When La8Cu7O19 (C2/c) is calculated with r2SCAN, the distance to the next valence band of its spin is 0.00 eV.